tetragonal RhRb5SeO2 [P4/mmm, tetragonal] by HSE06 hybrid DFT -> computed energy band gap 2.49 eV
tetragonal Cu6CaAs2 [P4/mmm, tetragonal] by SCAN+rVV10 -> DOS within ~0.2 eV of E_F 0.307 states/eV per atom
trigonal Ga2Co2Ge [P-3m1, trigonal] by PET-OMat-S (machine-learned potential) -> cell volume per atom 13.8 Å^3/atom
orthorhombic CS2 (carbon disulfide) [Pbcn, orthorhombic] by GLLB-SC (remark: doubtful) -> electron band mass 2.00 m_e
monoclinic LaSrO4 [Cm, monoclinic] by N12 -> DOS within ~0.4 eV of E_F 1.067 states/eV per atom
trigonal Mg2SiO4 (magnesium orthosilicate) [P-3m1, trigonal], ε_biax = -2.4% in the (0001) plane by DFT (PBEsol) -> computed energy band gap 4.85 eV; vs observed: unstrained Mg2SiO4 (forsterite, Pnma): band gap 7.8 eV
Si4AsN3O2 [Cc], P1 order with 31% unlike pairs by mTASK -> electron band mass 2.17 m_e
trigonal Mo2STe3 [P3m1, trigonal], ε_biax = +1% in the (0001) plane by rev-vdW-DF2 -> strain energy 2.336 meV atom⁻¹, average in-plane stress (tensile positive) 1.649 GPa
monoclinic BiSn2Pd8 [C2/m, monoclinic], under uniaxial strain of +1.6% in the [100] direction by BEEF-vdW -> DOS within ~0.4 eV of E_F 0.447 states/eV per atom
tetragonal GaTa4B [P4/mcc, tetragonal] by BLYP -> DOS within ~0.4 eV of E_F 0.496 states/eV per atom
orthorhombic Fe3Ti13 [Amm2, orthorhombic] by PBEsol+DMFT (remark: doubtful: the cells may differ in a second way, such as a distortion that only some of them made, so their differences needn't come from the stated change) -> largest persistent d-electron local moment in the paramagnet 0.272 μ_B, quasiparticle mass enhancement factor m*/m_b 1.225
tetragonal MgNi3 [I4/mmm, tetragonal], cell parameters taken from Pd3Mg by PBEsol+DMFT -> largest persistent d-electron local moment in the paramagnet 0.494 μ_B, instantaneous d-shell moment (maximum over sites) 1.012 μ_B, quasiparticle mass enhancement factor m*/m_b 3.198
Ti3Pd4Si4 [Immm] by HSE12 -> cell volume per atom 14.8 Å^3/atom
cubic Pt3Ta [Fm-3m, cubic] by MACE-MPA-0 (machine-learned potential) -> lowest ω_opt(Γ) (< 0 if imaginary) 62.39 cm-1
tetragonal PtCu2Ti [P4/mmm, tetragonal] by DFT (PBEsol) -> cell volume per atom 13.4 Å^3/atom
Ta2Mo3 [I4/mmm] by DFT-LDA -> ΔE_f -0.19 eV atom⁻¹